{"formula": "GeSiC", "sg": "P-3m1", "case": "neutral C vacancy, 24-atom cell, from the pure elements", "xc": "hybrid DFT (HSE06)", "remark": "doubtful: it includes the strain energy of another functional's geometry", "formation energy [eV]": 1.43}
{"formula": "RuO3", "sg": "P6322", "xc": "DFT (r2SCAN)", "formation energy [eV/atom]": -0.83}
{"formula": "PtV2Te6", "case": "As_Te (next to 1 Pt and 2 V) in a sheet, 1 of 18 replaced", "xc": "hybrid DFT (HSE06)", "remark": "doubtful", "net spin moment of the cell [μB]": 9.017}
{"formula": "In4GaP3As2(100) slab", "sg": "Imm2, #44", "case": "thickness t = 6.2 Å", "xc": "DFT (r2SCAN)", "ionization energy [eV]": 5.37}
{"formula": "Sc6PtBi2", "sg": "P31m, #157", "case": "Pt_i^0, supercell size: 27 atoms", "xc": "DFT (r2SCAN)", "density of states within about 0.4 eV of the Fermi level [states/eV per atom]": 0.895}
{"formula": "Cu8Se(100) slab", "sg": "I4/mmm, #139", "case": "thickness t = 3.9 Å", "xc": "DFT (PBEsol)", "surface energy [J/m2]": 1.78}
{"formula": "Cd4Ge4As7P", "sg": "R3m, #160", "xc": "DFT (r2SCAN)", "remark": "doubtful: it includes the strain energy of another functional's geometry", "formation energy [eV/atom]": -0.03}
{"formula": "CsCl-type RhIn", "xc": "vdW-DF-cx", "density of states within about 0.4 eV of the Fermi level [states/eV per atom]": 0.515}
{"formula": "CaZn2Sb2", "sg": "Amm2", "xc": "DFT (PBEsol)", "formation energy [eV/atom]": -0.38}
{"formula": "Cu3AsS4", "sg": "Pmn21", "case": "Se substituting for As, 1 in 4", "xc": "r²SCAN+rVV10", "substitution energy [eV]": 1.66}
{"formula": "Na6H2Cl3F", "sg": "Cm, #8", "xc": "DFT (PBEsol)", "transverse speed of sound in a polycrystal [km/s]": 2.626, "elastic Debye temperature [K]": 331.9}
{"formula": "ZrNbSb", "sg": "I4/mmm", "case": "(001) surface, 7.4 Å film", "xc": "DFT (r2SCAN)", "density of states within about 0.2 eV of the Fermi level [states/eV per atom]": 0.544}